DFT results

HSE06 hybrid DFT run on AlCuSi2O6 (#15) finished: calculated band gap = 4.31 eV
HSE06 hybrid DFT run on Sn3SSeTe (#156), on the lattice of Ge3SSeTe (remark: doubtful: the step to a band edge, which was taken from another method's bands, may not hold here) finished: calculated band gap = 0.00 eV
HSE06@PBE run on CdZnLi2P2 (#115), +2% uniaxial strain along [100], other dimensions held finished: calculated band gap = 1.60 eV
revPBE run on MoHfN2 (#187), +2% biaxial strain in the (0001) plane finished: calculated band gap = 0.00 eV
HSE06@PBE run on Zn5HgSeTe5 (#156) finished: calculated band gap = 0.80 eV
GGA-PBE run on TiHfPb2O6 (#44) finished: calculated band gap = 2.41 eV
GW (G₀W₀@PBE) run on InAlN2 (R-3m), on the lattice of ScAlN2 finished: calculated band gap = 3.25 eV [observed: Al0.5In0.5N (alloy, wurtzite, P63mc): optical gap 2.56 eV (film, sputtered on sapphire, degenerate n-type 10^20-10^21 cm-3, Burstein-Moss shifted)]
GGA-PBE run on TiZr2HfO8 (#6), +1% uniaxial strain along [001] finished: calculated band gap = 3.49 eV
HSE06@PBE run on cesium aluminate (#227) finished: calculated band gap = 5.94 eV
HSE06@PBE run on AlGaIn4N6 (#156), +2% uniaxial strain along [11-20], other dimensions held finished: calculated band gap = 1.26 eV
HSE06@PBE run on magnesium metastannate (#155), +2.4% uniaxial strain along [11-20], other dimensions held finished: calculated band gap = 3.74 eV [observed: MgSnO3 (phase not stated): optical gap 3.38 eV (film, direct allowed, spray-deposited from 1:1 Mg:Sn solution, annealed at 500 C, Tauc plot)]
optB88-vdW run on WTa (#129) finished: calculated band gap = 0.00 eV
GGA-PBEsol run on In2Ga3Al3N8 (Pm) finished: calculated band gap = 1.04 eV
SCAN run on Zr2SrBaS6 (#187) (remark: doubtful: the gap is so narrow that the bands may be crossed or inverted) finished: calculated band gap = 0.14 eV
GW (G₀W₀@PBE) run on ordered W0.5Mo0.5Te2 (#187) finished: calculated band gap = 1.05 eV
GGA-PBEsol run on thallium bismuth selenide (#166), -1.2% biaxial strain in the (0001) plane finished: calculated band gap = 0.00 eV